Simulation summary

According to LAK, As₂Ge₂KNa in #156 (remark: doubtful: it includes the strain energy of another functional's geometry) has an energy of formation of -0.33 eV per atom.

At the r²SCAN level, the (10-10) surface of MgLaAg2 in P63/mmc (4.2 Å film) shows a work function of 3.03 eV.